Simulation summary

compound  space group  case  functional  result
Cs<sub>6</sub>GaBAs<sub>4</sub>  C2, No. 5  -  HSE06  theoretical minimum direct band gap 2.011 eV
PbTiGe<sub>2</sub>O<sub>7</sub>  C2, No. 5  in the unit cell of CaTiGe<sub>2</sub>O<sub>7</sub>  PBEsol  theoretical minimum direct band gap 2.241 eV
GeSnSSe  Pmm2  -  CAM-B3LYP  theoretical minimum direct band gap 3.242 eV
CsLiO<sub>8</sub>BrCl  R3m, No. 160  -  MN12-SX  theoretical minimum direct band gap 5.208 eV; median photon energy of the optical transitions 13.72 eV
Sr<sub>4</sub>Sn<sub>3</sub>O<sub>10</sub>  I4/mmm, No. 139  (100)-plane biaxial strain: +2.4%, cell clamped out of plane  HSE06  theoretical minimum direct band gap 3.435 eV
Sc<sub>3</sub>SbIn<sub>2</sub>F<sub>14</sub>  Imm2, No. 44  -  SCAN  theoretical minimum direct band gap 4.187 eV
Sr<sub>2</sub>P<sub>2</sub>O<sub>2</sub>Se<sub>3</sub>  C2/m, No. 12  -  HSE06  theoretical minimum direct band gap 1.534 eV
CBr<sub>2</sub>Se<sub>4</sub>  Pna2<sub>1</sub>, No. 33  -  r2SCAN0  theoretical minimum direct band gap 3.029 eV
Na<sub>2</sub>H<sub>4</sub>InO<sub>4</sub>Cl  P4/nmm, No. 129  -  GW (G0W0@r2SCAN)  theoretical minimum direct band gap 6.320 eV
RbLaS2  P63/mmc  -  r2SCANh  theoretical minimum direct band gap 3.793 eV
Bi5Sb3O14  P-1  -  HSE06  theoretical minimum direct band gap 2.199 eV
KLaTi<sub>2</sub>O<sub>6</sub>  P4/mmm, No. 123  -  HSE06  theoretical minimum direct band gap 3.542 eV